DFT results

[HSE06@PBE] F6LiMg2Na in Amm2, pressurized to 10 GPa: calculated band gap = 10.18 eV
[DFT (PBEsol)] Ga2LaMn in P4/mmm, +2.4% (001) biaxial strain: volume = 19.5 Å³ per atom
[PET-MAD-S 1.6 (machine-learned potential)] Al2As3Ga2Sb in R3m: elastic constant C44 = 34.15 GPa
[r2SCAN meta-GGA] Al3As2Sb in I-4m2: hole mass (harmonic mean over directions) = 0.233 m_e
[GFN1-xTB (tight binding)] GeSi3 in P2/m, +2.4% biaxial (001) strain at constant perpendicular cell length (remark: doubtful: the gap is so narrow that the bands may be crossed or inverted): calculated band gap = 0.13 eV
[DFT (PBEsol)] AlIn2GaS6 in R3: hole mass (harmonic mean over directions) = 0.632 m_e
[SCAN] Bi in P4/nmm, pressurized to 1.5 GPa (remark: doubtful): calculated band gap = 0.00 eV [observed: Bi (phase not stated): band gap = 0.8 eV (monolayer, planar honeycomb bonded to SiC(0001), topologically nontrivial gap)]
[DFT (PBE)] Te2W, 2D sheet (remark: without LO-TO splitting): top optical phonon = 239 cm⁻¹